Simulation summary

r2SCAN run on tetragonal ZrO₂:Ti (P42/nmc, Ti at 6.25% of cations), epitaxially strained to the (111) plane of the polar phase at -3% biaxial strain, in its own lowest-energy orientation, single Zr₃₀Ti₂O₆₄ SQS (remark: not checked against measurements; the tetragonal cell is distorted, and is tetragonal only on average) finished: theoretical energy band gap (counting any defect levels) = 3.80 eV
HSE06 run on baddeleyite-type HfO₂, Mn in an interstitial position (remark: a lower state may be missing; less sure for a partly filled d or f shell; the host's gap may be too narrow; this method missed its lab check) finished: triple donor level (3+/2+) above E_v = 2.14 eV, triple donor level (3+/2+) below E_c = 3.55 eV, double donor level (2+/+) above E_v = 4.03 eV, double donor level (2+/+) below E_c = 1.65 eV
PBE0-D3(BJ) on r²SCAN+rVV10 geometries run on InGaZnO₄ in the amorphous state, reaction Zn-O + HF → Zn-F + H-O of one molecule with one Zn-O bond, one representative 2.08 Å bond forming angles of 86°, 110° and 116° at O, with 5 O ligands on the attacked Zn and 3 Zn and 1 In on the leaving O (remark: a learned potential made the glass; the molecule falls apart with no barrier) finished: theoretical E_g(Γ) of the product cell = 3.38 eV
LAK on r²SCAN geometries run on amorphous indium-gallium oxide (1:5 In:Ga), Ga atom (with a share of the trapped electrons; neighbours O at 1.84, 1.87 and 1.93 Å; nearest metal Ga at 2.43 Å; 4.58 Å from the defect) at an O vacancy holding one H (charge -1; as H on metal; the missing O was bonded to 3 Ga; nearest metals Ga at 1.9 Å, Ga at 2.0 Å, Ga at 2.6 Å, Ga at 3.2 Å and Ga at 3.4 Å) (remark: such values missed their lab check; a learned potential made the glass; metals trap two of the electrons, and in HSE06 such forms are almost never as stable as charge +1) finished: ⁷¹Ga NMR quadrupolar coupling parameter C_Q = 21.6 MHz, asymmetry parameter η of the electric field gradient tensor = 0.66